Computed values

Task: estimate the GGA-PBEsol result for the (100) facet of Rb$_2$VCl$_3$F [#71] (6.3 Å film) (remark: not the ground state).
Answer: max. atomic spin moment m$_s$ 2.261 Bohr magnetons

Q: What does HSE give for KGdS2 [R-3m]?
A: The max. atomic spin moment m$_s$ is 6.864 Bohr magnetons.

Q: What does r²SCAN give for vanadium-site iridium (Ir$_{V}$) in scheelite-type lutetium orthovanadate [#88] (1 in 4) (remark: doubtful)?
A: The max. atomic spin moment m$_s$ is 0.882 Bohr magnetons.

Q: What does LDA give for lithium-site antimony (SbLi) in rhombohedral LN [#161] (1 in 8)?
A: The max. atomic spin moment m$_s$ is 0.001 Bohr magnetons.

Task: estimate the LDA+U result for rutile-type nickel(II) fluoride.
Answer: max. atomic spin moment m$_s$ 1.829 Bohr magnetons
In the lab, it shows an ordered moment of 2 μB (tetragonal, for Ni, 23 K).

Task: estimate the HLE16 result for a sheet of PbMnBr$_4$ [#10] (1 layer).
Answer: max. atomic spin moment m$_s$ 4.653 Bohr magnetons

Task: estimate the WC result for oxygen-site sulfur (SO) in SrRuOsO$_6$ [#149] (16.7% S) (remark: doubtful: a missing or small moment may come from starting with too little spin, or none).
Answer: max. atomic spin moment m$_s$ 0.000 Bohr magnetons

Q: What does r²SCAN give for the (100) facet of silver nickelate (AgNiO$_2$) [#12] (5.2 Å film)?
A: The max. atomic spin moment m$_s$ is 0.828 Bohr magnetons.

Q: What does r²SCAN+rVV10 give for a neutral vacancy on the mercury sublattice (VHg) (site 1 of 4) in BeHg$_2$Te$_3$ [#156] (36-atom cell)?
A: The max. atomic spin moment m$_s$ is 0.000 Bohr magnetons.

Task: estimate the r²SCAN result for the (100) facet of lanthanum vanadite (LaVO$_3$) [#62] (8.2 Å film) (remark: not the ground state).
Answer: max. atomic spin moment m$_s$ 1.618 Bohr magnetons

Q: What does r²SCAN+D3(BJ) give for a sheet of DySI [Pmmn] (1 layer) (remark: not the ground state)?
A: The max. atomic spin moment m$_s$ is 4.819 Bohr magnetons.

Q: What does optB86b-vdW+U give for copper metasilicate (CuSiO$_3$) [#51] (remark: not the ground state)?
A: The max. atomic spin moment m$_s$ is 0.762 Bohr magnetons.

Task: estimate the GGA-PBEsol result for the (110) facet of Cs$_2$CrF$_6$ [#225] (12.6 Å film).
Answer: max. atomic spin moment m$_s$ 1.760 Bohr magnetons

Q: What does HISS give for Ga substituting for Mg (site 2 of 2) in beta-MgMoO4 [C2/m] (12.5% Ga) (remark: doubtful: differences from other cells or methods may come from unequal k-meshes, smearings or other settings)?
A: The max. atomic spin moment m$_s$ is 0.500 Bohr magnetons.

Task: estimate the LDA result for Mg$_5$MnS$_6$ [#12].
Answer: max. atomic spin moment m$_s$ 4.696 Bohr magnetons

Q: What does BEEF-vdW give for Tl$_2$MnSnCl$_6$ [#148] (remark: not the ground state)?
A: The max. atomic spin moment m$_s$ is 4.446 Bohr magnetons.

Task: estimate the GGA-PBEsol result for Y$_{15}$RuO$_{24}$ [#148].
Answer: max. atomic spin moment m$_s$ 0.708 Bohr magnetons

Q: What does optB86b-vdW give for the (010) facet of MoBiO$_4$ [#30] (8.1 Å film)?
A: The max. atomic spin moment m$_s$ is 2.172 Bohr magnetons.

Q: What does HSE give for the (11$\bar{2}$0) facet of V$_3$PO$_7$ [#160] (4.0 Å film)?
A: The max. atomic spin moment m$_s$ is 1.949 Bohr magnetons.

Q: What does SOGGA give for the (010) facet of double perovskite Ca$_2$FeOsO$_6$ [#14] (11.0 Å film) (remark: doubtful)?
A: The max. atomic spin moment m$_s$ is 3.554 Bohr magnetons.

Task: estimate the HSE result for the (11$\bar{2}$0) facet of TlCrOsO$_6$ [#149] (7.6 Å film).
Answer: max. atomic spin moment m$_s$ 1.767 Bohr magnetons

Task: estimate the r²SCAN result for YMoW$_3$Cu$_3$O$_{12}$ [#148] (remark: doubtful: differences from other cells or methods may come from unequal k-meshes, smearings or other settings).
Answer: max. atomic spin moment m$_s$ 1.565 Bohr magnetons

Task: estimate the HISS result for a (001) film of Sr$_2$Sn (about 10 Å thick, with Eu for the outermost Sr).
Answer: max. atomic spin moment m$_s$ 7.020 Bohr magnetons

Task: estimate the LDA+U result for Ca3MnN3 [Cmcm].
Answer: max. atomic spin moment m$_s$ 2.072 Bohr magnetons

Q: What does HSEsol give for the (010) facet of Rb$_2$TiF$_5$ [#71] (15.8 Å film)?
A: The max. atomic spin moment m$_s$ is 0.783 Bohr magnetons.

Task: estimate the PBEsol+U result for the (010) facet of Na$_2$AuCoO$_4$ [#38] (7.2 Å film) (remark: not the ground state).
Answer: max. atomic spin moment m$_s$ 1.738 Bohr magnetons

Q: What does r²SCAN give for germanium-site rhenium (ReGe) (site 1 of 3) in triclinic CaGe$_2$O$_5$ (1 in 8) (remark: doubtful: two programs disagree under PBEsol)?
A: The max. atomic spin moment m$_s$ is 1.673 Bohr magnetons.

Task: estimate the HISS result for LiEuPSe$_4$ [#40].
Answer: max. atomic spin moment m$_s$ 6.963 Bohr magnetons

Q: What does r²SCAN give for scheelite-type praseodymium(III) arsenate?
A: The max. atomic spin moment m$_s$ is 1.843 Bohr magnetons.

Q: What does r²SCAN+SOC give for NaLiMnBr$_2$Cl$_2$ [#6]?
A: The max. atomic spin moment m$_s$ is 4.531 Bohr magnetons and the maximum absolute m$_{orb}$ over all atomic sites is 0.005 Bohr magnetons.

Task: estimate the GGA-PBEsol result for sulfur-site iodine (IS) (site 4 of 4) in Ag$_2$ZnSiS$_4$ [#7] (1 in 16).
Answer: max. atomic spin moment m$_s$ 0.215 Bohr magnetons

Task: estimate the GGA-PBEsol result for CrVMoO$_7$ [#2].
Answer: max. atomic spin moment m$_s$ 2.252 Bohr magnetons